When gaseous ZrO(OH)2 (name: dihydroxooxozirconium) is calculated with binary-encounter-Bethe (BEB) theory on G0W0 levels//ωB97X-D3(BJ) (remark: not checked against measurements), the total ionisation cross section σ_ion for 100 eV electrons is 10.6 Å², the total ionisation cross section σ_ion for 200 eV electrons is 8.95 Å², the total ionisation cross section σ_ion for 500 eV electrons is 5.51 Å² and the total ionisation cross section σ_ion for 1000 eV electrons is 3.41 Å².

We ran HISS on Sc on Si's site next to a vacancy of C in 4H-SiC (P63mc) (on the hexagonal site of C and the quasi-cubic site of Si, net spin 0 μB at charge -1 and 1 μB at charge -2) (remark: the spin is unsure; this method missed its lab check) and found that its (-1/-2) thermodynamic transition level above the valence band edge is 2.99 eV and its (-1/-2) thermodynamic transition level below the conduction band edge is 0.69 eV.